Q: What does RPBE give for the CsCl-type NiAl Σ3 (112)[1-10] symmetric tilt boundary with Ti replacing Ni (1.24 solute atoms per nm²) (remark: not checked against measurements)?
A: The segregation energy from the same sort of site in bulk NiAl (negative if bound) (most stable site) is -0.61 eV.